First-principles data

formula; symmetry; system; functional; remark; result
Tl4SSe; #12; -2.4% biaxial strain in the (010) plane, other dimensions held; DFT (r2SCAN); -; density of states within about 0.2 eV of the Fermi energy 0.078 states/eV per atom
V3Pt; Pm-3m; -; WC; -; "density of states within about 0.2 eV of the Fermi energy 1.531 states/eV per atom; avg. Fermi velocity v_F 2.801 10⁵ m/s"
Ba2FePbO6; #225; at 12 GPa; LDA+U+SOC; not the ground state; "density of states within about 0.2 eV of the Fermi energy 0.117 states/eV per atom; maximum local spin moment 3.561 Bohr magnetons; maximum absolute local orbital moment 0.014 Bohr magnetons"
MnRu3; Pmmn; on the lattice of MnFe3; DFT (r2SCAN); -; density of states within about 0.2 eV of the Fermi energy 0.658 states/eV per atom
Y4CoTe3; #65; -; DFT (r2SCAN); -; density of states within about 0.2 eV of the Fermi energy 0.453 states/eV per atom
CuAl; #166; -; DFT (r2SCAN); -; "density of states within about 0.2 eV of the Fermi energy 0.306 states/eV per atom; avg. Fermi velocity v_F 9.347 10⁵ m/s; energy per atom referenced to the Cmcm structure 62.91 meV per atom"
PdTe2; P-3m1; +0.75% shear strain between [0001] and [1-100]; hybrid DFT (HSE06); -; "density of states within about 0.2 eV of the Fermi energy 0.371 states/eV per atom; strain energy E_s 0.142 meV per atom; shearing stress (τ) 0.216 GPa"
MgSc2Ir; #123; -; WC; -; "density of states within about 0.2 eV of the Fermi energy 0.625 states/eV per atom; avg. Fermi velocity v_F 3.839 10⁵ m/s"